Calculated properties

scalar-relativistic PBE0 predicts that an isolated system of one neutral magnesium atom and one neutral tungsten atom (lowest electronic state found, relative to the separated-atom limit) (remark: not checked against measurements; lacks spin-orbit coupling, which matters here) has an interaction energy (2.6 Å apart) of -0.630 eV.

scalar-relativistic MP2 gives an isolated system of one neutral scandium atom and one neutral platinum atom (lowest electronic state found, relative to the separated-atom limit) (remark: not checked against measurements; lacks spin-orbit coupling, which matters here; far from CCSD(T), as second order isn't enough) an interaction energy (1.4 Å apart) of 15.57 eV, an interaction energy (1.5 Å apart) of 6.767 eV, an interaction energy (1.6 Å apart) of 1.281 eV and an interaction energy (1.8 Å apart) of -4.022 eV.